formula	space group	system	method	remark	result
reaction AlCl3* → AlCl2* + Cl* on Al-terminated θ-CuAl2(001) precovered with 2.2 acac per nm²	-	1.83 nm² cell, acac: acetylacetonate	rev-vdW-DF2	this method missed its lab check on clean surfaces' barriers; the saddle has no imaginary mode on a rigid slab; the surface itself rearranges; counts from the reactant's rearranged layer; the top may be too high, as its layer is in a higher form than the reactant's; the clean surface's cell may differ in width	ΔEa,app (covered − clean), with gas-phase reference states 0.16 eV
low-density non-crystalline InGaZnO4 (mass density 5.24 g/cm³)	-	hydroxyl's O at interstitial H (charge +1)	r²SCAN	such values missed their lab check; a learned potential made the glass; some sites aren't minima in HSE06; some sites include a lasting rearrangement of the glass	mean magnitude of the ¹⁷O quadrupolar coupling constant C_Q over the 5 sites coordinated by 1 In and 1 Ga 6.60 MHz; mean magnitude of the nuclear quadrupole coupling constant C_Q of ¹⁷O over the 3 sites bonded to 3 Zn 5.72 MHz
aqueous cleavage of the Si-Ge bond of Si(OH)-Ge at a corner of a ten-atom cage cut from silicon and capped with H, as on a (111) face, with Si elsewhere (a cluster model of SiGe) by F⁻	-	with 3 extra explicit water molecules and 1 M etchant, via an associative route	ωB97M-V/SMD//B3LYP-D4	this method missed its lab check; no saddle was found, so a constrained structure stands in for it	Gibbs free energy of TS2 (Si–Ge bond cleavage) relative to the separated reactants at 25 °C 35.0 kJ/mol
amorphous Al2O3 between Ru(0001) electrodes	-	Ru atom (bonded to 9 Ru at 2.55 to 2.76 Å; in the electrode's outer plane) in a stack	r2SCAN ΔSCF	atoms' shifts narrowly missed their lab check; one small model of the interface; the stack has a lower, rebuilt form	offset of the solid's Fermi-referenced Ru 3d binding energy from the vacuum-referenced Ru 3d ionization energy of gaseous RuO4 -15.56 eV; XPS binding-energy shift of Ru 3d referenced to the average line in the electrode's interior -0.43 eV
zincblende GaP	#216	S_P-V_Ga, most stable geometry for each charge state	HSE06	not checked against measurements	Fermi level above EV at which the stable charge state changes between -1 and -2, for a hydrostatic volume change of -1.5% 0.839 eV; Fermi level above EV at which the stable charge state changes between -1 and -2, for a hydrostatic volume change of +1.5% 0.873 eV; charge transition level ε(-1/-2) relative to the VBM at +2% biaxial strain in the (001) plane, most favorable defect orientation 0.783 eV; CTL (-1/-2) from the valence band edge at -1% strain, [110] uniaxial loading, most favourable orientation 0.825 eV; CTL (-1/-2) from the valence band edge at +1% strain, [110] uniaxial loading, most favourable orientation 0.843 eV
α-Al2O3	-	C_Al-La_Al, most stable geometry for each charge state	r²SCAN	not checked against measurements	V_rel (q = 0) 20.1 Å³
amorphous InGaZnO_x (In/Ga/Zn molar ratio 1/1/4)	-	In atom (with a share of the trapped electrons; neighbours O at 2.17, 2.28, 2.29 and 2.44 Å; H at 2.02 Å; nearest metal In at 2.80 Å; 2.02 Å from the defect) at an O vacancy with one H 3.6 Å away (charge -1; as H on metal; the missing O was bonded to 2 In and 2 Zn; the metals nearest to the vacant site are In at 1.8 Å, In at 2.1 Å, Zn at 2.3 Å, Zn at 2.4 Å and In at 3.5 Å)	r²SCAN	not checked against measurements; a learned potential made the glass; it may ionize in a larger cell; metals trap two of the electrons, and in HSE06 such forms are almost never as stable as charge +1; without the cell's charged background, about 0.2 eV higher per unit of positive charge; with the core hole its sign may differ	In 1s binding energy shift without final-state effects, relative to the In average in the defect-free film -0.01 eV; initial-state In 1s core-level binding energy shift relative to the same atom in the defect-free structure 0.30 eV
RuSi	#221	iridium diffusing by the vacancy mechanism, occupying the Ru lattice site, associated with a missing Ru atom	optB86b-vdW on r2SCAN geometries	not checked against measurements	vacancy–solute binding energy, positive for attraction 0.22 eV
a free-standing (100) film of 6 cation layers cut from β (C2/m) Ga2O3	-	indexed on a 12.2 × 3.0 × 5.8 Å cell, 2×1 cell, bare, doped with 1 Si for Ga and 1 N for O per 35 Å² cell, dopants in the second cation layer	r2SCAN+rVV10	not checked against measurements; the k-mesh can miss a band edge	ionization energy of the surface near the dopants 6.61 eV; ionization energy at the surface far from the dopants 7.29 eV; EEA at the dopant-side face 4.00 eV; EA (far face) 4.68 eV; calculated Eg (counting any surface states) 2.61 eV
luzonite Ga3AlAs4	P-43m	Mg on Al's site, an ordered alloy	r²SCAN	-	Bader charge on Mg for defect charge state q = -1 1.59 e
MgZnO2 (Pmc21) with 6.25% of the Mg sites occupied by Sn (1.3×10²¹ cm⁻³)	-	ordered alloy, periodically repeated neutral dopants, lattice constants fixed at the undoped r2SCAN values, no SOC	LAK on r2SCAN geometries	not checked against measurements	ΔEV on doping (host-core aligned) -0.011 eV; spectral weight PKm(k) of the valence band edge state 90 %; VBM weight on Sn 0.1 %
bare 4H-SiC(11-20)	-	C atom (bonded to H and 2 C, and to C of the surface) of intact adsorbed aniline, adsorbate coverage of 0.93 per nm²	HSE06 ΔSCF on r2SCAN+rVV10 geometries	-	C 1s BE (vs. E_vac of the adsorbate-free surface, one-point calibration to experiment) 290.80 eV; C 1s BE shift from the substrate signal 2.91 eV
ScAl	Pm-3m	Sn on Sc's site	optB86b-vdW on r2SCAN geometries	not checked against measurements; may not be converged with the cell's size	heat of solution of tin (references: bulk Sn and bulk Sc) 1.47 eV
wurtzite AlN	#186	Zr_Al-V_N, charge -1, spin 1/2, about Cs symmetry, nucleus: N with 4 Al at 1.85 to 1.94 Å, 3.71 Å from the atom with the most spin, mean of 2 alike	r2SCAN on HSE06 geometries	in a test radical the isotropic part was over 25% off the all-electron value	isotropic part of the nitrogen-14 hyperfine tensor 2.06 MHz; ¹⁴N anisotropic hyperfine constant b (A∥ = a + 2b) 0.60 MHz
CH3CH2O adsorbed on Mo(110) precovered with 2.9 (CH3)3CN per nm²	-	1.75 nm² cell	rev-vdW-DF2	this method missed its lab check on clean surfaces; the clean surface's cell may differ in width	ΔΔE_ads vs. clean surface (positive = weaker binding) 0.45 eV
bixbyite In2O3	#206	Ga_In-Mo_In, charge +2, spin 1/2, on the In site with 6 O at a mean 2.19 Å and the In site with 6 O at a mean 2.19 Å, about C1 symmetry, nucleus: Ga with 5 O at 1.89 to 2.10 Å, part of the defect, 3.51 Å from the atom with the most spin	PBEsol on HSE06 geometries	the isotropic part lacks core polarization	⁶⁹Ga isotropic hyperfine coupling 42.3 MHz; ⁶⁹Ga anisotropic hyperfine parameter b (A∥ = a + 2b) 0.35 MHz
α-quartz SiO2	P3221	interstitial K, charge 0, spin 1/2, about C1 symmetry, nucleus: O with 2 Si at 1.60 to 1.61 Å, 3.59 Å from the atom with the most spin, mean of 2 alike	r2SCAN on HSE06 geometries	this charge is never the stable one; in a test radical the isotropic part was over 25% off the all-electron value	¹⁷O hyperfine coupling (Axx + Ayy + Azz)/3 -17.2 MHz; anisotropic part b of the ¹⁷O hyperfine interaction (A∥ = a_iso + 2b) -1.36 MHz
a shorted capacitor of wurtzite Al0.67Sc0.33N (0001) between W(110) electrodes	-	8 cation planes thick, ordered alloy with zigzag chains of the rarer cation, bcc W strained to fit the film, abrupt single-domain model, with 1 N added for each outermost cation at its top interface, polarized toward the top interface	r2SCAN+rVV10	not checked against measurements	zero-field out-of-plane polarisation of the structure at the film centre, referenced to the layered hexagonal structure 111.3 μC/cm2; electric displacement at the centre of the film 113.9 μC/cm2; through-thickness strain in the middle of the film relative to bulk strained to the same in-plane lattice 0.6 %; bulk ⟨Δz⟩ (mean out-of-plane polar cation–anion offset) 0.50 angstrom
CH3CH(CH2)NC(CH3)NCH(CH3)CH3 adsorbed on Co/Si-terminated CoSi(100) precovered with 15.4 Si per nm²	-	1.56 nm² cell	rev-vdW-DF2	the surface itself rearranges; the layer rearranges into a lower form than its reference; an adsorbed state may be short-lived; the layer is metastable	net Bader charge of the adsorbate -1.47 e; ΔΦ_ads -1.11 eV; highest-frequency harmonic mode of the adsorbate 3106 cm-1
rutile TiO2	P42/mnm	Ni on Ti's site, charge -2, spin 1, about D2h symmetry, nucleus: Ni with 6 O at 2.04 to 2.05 Å, part of the defect and with the most spin	r2SCAN on HSE06 geometries	transition-metal guests' couplings missed their lab check; the orbital term is left out, and may be large	dipolar hyperfine parameter T for ⁶¹Ni (A∥ = A_iso + 2T) -3.55 MHz
gaseous TeMe(SH)	-	name: methyl(sulfanyl)tellurium	G0W0@ωB97X-D3(BJ)//ωB97X-D3(BJ)	-	binding energy of occupied level 1, counted from the highest, with levels of like energy grouped 8.2 eV
N(CH3)2* on NbSi2(10-12) (Si-terminated) with 5.9 C per nm² pre-adsorbed	-	slab cell with a surface area of 1.53 nm²	RPBE//rev-vdW-DF2	the same calculation in rev-vdW-DF2 missed its lab check on clean surfaces; the surface itself rearranges; the layer rearranges into a lower form than its reference; the search may have missed a lower arrangement of the layer; the layer is metastable	formation energy referenced to gas-phase CH4, NH3 and H2 2.18 eV; ΔΔE_ads vs. clean surface (positive = weaker binding) 0.43 eV
Si-Si bond cleavage in SiH2(SiH3)-SiH3 (a cluster model of silicon) by OH⁻ in aqueous solution	-	with 2 extra explicit water molecules and 1 M etchant, via an associative route	ωB97M-V/C-PCM//B3LYP-D4	this method missed its lab check	ΔG of the reactant complex vs. separated reactants (25 °C) 37.8 kJ/mol; first transition-state free energy referenced to the reactants at infinite separation (silicon–oxygen bond formation, 25 °C) 27.6 kJ/mol; G_rel of the 1st intermediate (adduct, T = 25 °C, referenced to separated reactants) 11.2 kJ/mol; Gibbs free energy of TS2 (Si–Si bond cleavage) relative to the separated reactants at 25 °C 26.8 kJ/mol; ΔG(IM2) relative to isolated reactants (bond cleaved, new group on central atom, T = 25 °C) 9.8 kJ/mol; Gibbs free energy of TS3 (H transfer) relative to the separated reactants at 25 °C 13.6 kJ/mol
step MoBr4* + Si* → MoBr3* + SiBr* on Si-terminated tetragonal MoSi2(112) at a pre-existing Si coverage of 16.9 per nm²	-	slab cell with a surface area of 1.24 nm²	r2SCAN+rVV10//rev-vdW-DF2	the same calculation in rev-vdW-DF2 missed its lab check on clean surfaces' barriers; the surface itself rearranges; the layer rearranges into a lower form than its reference; an adsorbed state may be short-lived; the layer has a lower arrangement that the search missed	energy barrier measured from the isolated adsorbed reactants 0.31 eV